Calculated properties

crystal & space group & theory & atomic volume [Å³ per atom] \\
\hline
Ag$_3$TeSe$_3$Cl & R3m & r2SCAN & 28.1 \\